| Formula | Space group | Case | Theory | Result | experiment |
|---|---|---|---|---|---|
| Hf3Nb3CrN7 | Cm, #8 | - | SevenNet-0 (machine-learned potential) | G_VRH 76.50 GPa; Young's modulus E in the Hill approximation 210.6 GPa; isotropic Poisson ratio (VRH) 0.377; longitudinal wave velocity of the polycrystalline aggregate 6.143 km s⁻¹; transverse wave speed c_T in a polycrystalline solid 2.732 km s⁻¹; θ_D from the mean sound velocity 410.7 K | - |
| PbCd4Se5 | C2/m, #12 | - | SevenNet-l3i5 (machine-learned potential) | G_VRH 24.52 GPa; Young's modulus E in the Hill approximation 64.82 GPa; isotropic Poisson ratio (VRH) 0.322; longitudinal wave velocity of the polycrystalline aggregate 3.646 km s⁻¹; transverse wave speed c_T in a polycrystalline solid 1.869 km s⁻¹; θ_D from the mean sound velocity 213.5 K | - |
| ScNb2VB4 | P1 | P1 order with 59% unlike pairs | SevenNet-0 (machine-learned potential) | G_VRH 79.01 GPa; Young's modulus E in the Hill approximation 209.9 GPa; maximum phonon frequency at Γ (simulation cell) 675.5 cm⁻¹; E − E(Amm2 ordering) -0.293 meV atom⁻¹; isotropic Poisson ratio (VRH) 0.328; longitudinal wave velocity of the polycrystalline aggregate 7.195 km s⁻¹ | - |
| Y2Zr3Al3 | Amm2, #38 | - | SevenNet-0 (machine-learned potential) | G_VRH 13.58 GPa; Young's modulus E in the Hill approximation 38.15 GPa | - |
| LiNbCl3 | P63/mmc, #194 | - | SevenNet-l3i5 (machine-learned potential) | G_VRH 5.83 GPa; Young's modulus E in the Hill approximation 16.17 GPa; elastic tensor component C11 42.16 GPa; elastic tensor component C12 30.14 GPa; elastic tensor component C13 12.64 GPa; elastic tensor component C33 28.68 GPa | - |
| wurtzite InAs | - | - | WC | G_VRH 25.59 GPa; Young's modulus E in the Hill approximation 66.74 GPa; elastic tensor component C11 93.68 GPa; elastic tensor component C12 43.13 GPa; elastic tensor component C13 31.79 GPa; elastic tensor component C33 110.1 GPa | InAs (F-43m): shear modulus = 30.5 GPa (isotropic average), Young's modulus = 74 GPa |
| CuPbP2 | I-42d, #122 | - | PET-OMat-S (machine-learned potential) | G_VRH 17.53 GPa; Young's modulus E in the Hill approximation 48.11 GPa; elastic tensor component C11 74.30 GPa; elastic tensor component C12 54.34 GPa; elastic tensor component C13 57.96 GPa; elastic tensor component C33 79.11 GPa | - |
| Cs2SnBr6 | Fm-3m, #225 | at the lattice parameters of Cs2SnI6 | MACE-MPA-0 (machine-learned potential) | G_VRH 1.70 GPa; Young's modulus E in the Hill approximation 4.10 GPa; elastic tensor component C11 4.50 GPa; elastic tensor component C12 1.24 GPa; elastic tensor component C44 1.75 GPa; isotropic Poisson ratio (VRH) 0.205 | - |
| CoCu | P-6m2, #187 | - | EAM (force field) | G_VRH 60.97 GPa; Young's modulus E in the Hill approximation 159.9 GPa; elastic tensor component C11 236.2 GPa; elastic tensor component C12 120.5 GPa; elastic tensor component C13 71.92 GPa; elastic tensor component C33 267.9 GPa | - |
| Ga3P2As | P3m1, #156 | at the lattice parameters of In3P2As | PET-OMAD-S (machine-learned potential) | G_VRH 32.07 GPa; Young's modulus E in the Hill approximation 65.37 GPa; elastic tensor component C11 67.19 GPa; elastic tensor component C12 1.92 GPa; elastic tensor component C13 -1.08 GPa; elastic tensor component C33 70.09 GPa | - |
| MgCdScGa3O8 | R3m, #160 | - | SevenNet-l3i5 (machine-learned potential) | G_VRH 54.92 GPa; Young's modulus E in the Hill approximation 146.9 GPa; elastic tensor component C11 237.1 GPa; elastic tensor component C12 112.3 GPa; elastic tensor component C13 98.86 GPa; elastic tensor component C33 263.1 GPa | - |
| Ta3SnSe6 | P63/mcm, #193 | - | MACE-MPA-0 (machine-learned potential) | G_VRH 31.58 GPa; Young's modulus E in the Hill approximation 80.23 GPa; elastic tensor component C11 123.3 GPa; elastic tensor component C12 40.51 GPa; elastic tensor component C13 32.08 GPa; elastic tensor component C33 80.65 GPa | - |
| Li2PbNSb | P4/mmm, #123 | - | PET-OMAD-S (machine-learned potential) | G_VRH 16.62 GPa; Young's modulus E in the Hill approximation 45.27 GPa; elastic tensor component C11 72.99 GPa; elastic tensor component C12 59.48 GPa; elastic tensor component C13 29.70 GPa; elastic tensor component C33 107.7 GPa | - |
| ordered GaP0.8Sb0.2 | I-4, #82 | - | GFN1-xTB (tight binding) | G_VRH 34.97 GPa; Young's modulus E in the Hill approximation 89.34 GPa; elastic tensor component C11 106.0 GPa; elastic tensor component C12 43.40 GPa; elastic tensor component C13 50.75 GPa; elastic tensor component C33 99.87 GPa | - |
| CdSn5O6 | Cm, #8 | - | MACE-MPA-0+D3(BJ) (machine-learned potential) | G_VRH 16.57 GPa; Young's modulus E in the Hill approximation 44.72 GPa; isotropic Poisson ratio (VRH) 0.350 | - |
| KI | Fm-3m | - | DFT (LDA) | G_VRH 7.71 GPa; Young's modulus E in the Hill approximation 19.93 GPa; elastic tensor component C11 40.52 GPa; elastic tensor component C12 3.72 GPa; elastic tensor component C44 3.91 GPa | shear modulus = 6.21 GPa, Young's modulus = 15.34 GPa (NaCl structure, polycrystal, 298 K, Voigt-Reuss-Hill average of single-crystal constants, from single-crystal elastic constants), C11 = 27.4 GPa (cubic, single crystal, 298 K), C12 = 4.26 GPa (rock salt, single crystal), C44 = 3.64 GPa (cubic, single crystal, 300 K) |